According to r2SCAN meta-GGA, a (311)-oriented C15 YRh₂ surface has an adsorption energy of whole N2 in r2SCAN of -1.39 eV.

According to r2SCAN meta-GGA, a (112̄1)-oriented Mn3 N1 surface (space group P6₃22) has an adsorption energy of whole N2 in r2SCAN of -0.73 eV.

According to r2SCAN meta-GGA, the (001) surface of Y2Sc2SnSiO (space group P4/nmm) has an adsorption energy of whole N2 in r2SCAN of -0.35 eV.

According to r2SCAN meta-GGA, a (001)-oriented Al1 Ge1 Si8 Ti5 surface (space group P1̄) has an adsorption energy of whole N2 in r2SCAN of -0.67 eV.

At the r2SCAN meta-GGA level, a (010)-oriented CrB-type yttrium monosilicide surface shows an adsorption energy of whole N2 in r2SCAN of -0.81 eV.

According to r2SCAN meta-GGA, a (101)-oriented Co1 Ga1 Sc1 surface (space group Pnma) has an adsorption energy of whole N2 in r2SCAN of -1.46 eV.

At the r2SCAN meta-GGA level, the (311) surface of ScRu3Al2 (space group Cmmm) shows an adsorption energy of whole N2 in r2SCAN of -1.34 eV.

According to r2SCAN meta-GGA, a (112̄0)-oriented Al11 Cu2 Pd24 Ta1 Zn10 surface (space group P3̄m1) has an adsorption energy of whole N2 in r2SCAN of -0.98 eV.

According to r2SCAN meta-GGA, a (101)-oriented pentavanadium octasulfide surface (space group P2/m) has an adsorption energy of whole N2 in r2SCAN of -0.66 eV.